polar Pca2₁ HfO$_2$ containing Ca on 6.25% of cation sites together with compensating O-site vacancies on 3.12% of O sites, coherent with the (001) plane of the polar phase at -2% biaxial strain, in its own most stable orientation, one SQS supercell (Hf$_{30}$Ca$_2$O$_{62}$) by DFT-PBEsol (remark: not checked against measurements) → computed bandgap (counting any defect levels) 3.63 eV
Zr-site-substituted BaZrO$_3$ in the perovskite structure (1 C per 8 f.u.), unstressed R3m structure by HSE06 on r²SCAN+rVV10 geometries (remark: not checked against measurements; its symmetry isn't settled) → computed bandgap 4.92 eV
Al/P co-substituted Pca2₁ Hf$_{0.5}$Zr$_{0.5}$O$_2$ (Al on 3.12% of cation sites, P on 3.12% of cation sites), zero stress, one Hf$_{15}$Zr$_{15}$AlPO$_{64}$ SQS supercell, coherent switching path through the t-phase by HSE06 on r²SCAN+rVV10 geometries (remark: the tetragonal structure is distorted) → computed bandgap (at the transition state) 5.55 eV
wurtzite GaN alloyed with Ca and Si at 8.33% and 8.33% of the cation sites, respectively, (0001) thin film under 0% biaxial strain, one quasirandom Ga$_{40}$Ca$_4$Si$_4$N$_{48}$ supercell by HSE06 on r²SCAN+rVV10 geometries (remark: this method missed its lab check) → computed bandgap (counting any defect levels) 2.94 eV
Mg-doped antipolar o-ZrO$_2$ (Pbca), Mg on 3.12% of cation sites, 1.56% compensating and 1.56% uncompensated V_O as fractions of O sites, unstressed, disorder represented by a single Zr$_{31}$MgO$_{62}$ quasirandom cell by HSE06 on r²SCAN+rVV10 geometries (remark: not checked against measurements) → computed bandgap (counting any defect levels) 2.36 eV
perovskite SrTiO3 with 6 Pb for Sr in 8 formula units, one quasi-random cell, stress-free, space group P4mm by DD-PBE0 on r²SCAN+rVV10 geometries (remark: not checked against measurements) → computed bandgap 2.77 eV
(Zn, Hf) co-doped layered hexagonal AlN with 8.33% Zn and 8.33% Hf on the cation sites, layers held flat, film constrained in plane to the (0001) net of the wurtzite phase, equibiaxial strain -2%, alloy modeled by one Al$_{40}$Zn$_4$Hf$_4$N$_{48}$ SQS by HSE06 on r²SCAN+rVV10 geometries (remark: this method missed its lab check) → computed bandgap (counting any defect levels) 3.29 eV
Sn:HfO$_2$ in the non-polar Pbcn phase, 6.25% Sn on cation sites, coherent with the (001) plane of the polar phase at 0% biaxial strain, in its own most stable orientation, one SQS supercell (Hf$_{30}$Sn$_2$O$_{64}$) by HSE06 on r²SCAN+rVV10 geometries (remark: not checked against measurements) → computed bandgap (counting any defect levels) 5.92 eV